Computed values

crystal, symmetry, functional, ε2 at 0.5 eV excluding the intraband (Drude) term, ε2 at 0.75 eV excluding the intraband (Drude) term, ε2 at 1 eV excluding the intraband (Drude) term, ε2 at 1.25 eV excluding the intraband (Drude) term, ε2 at 1.5 eV excluding the intraband (Drude) term, ε2 at 2 eV excluding the intraband (Drude) term
ScHf3Al8 intermetallic, R3m, r2SCAN meta-GGA, 52, 42, 36, 33, 34, 35